First-principles data

With r2SCAN+rVV10, we obtain for Ge4I3Br5 in #8 a mean atomic volume of 32.2 A^3/atom.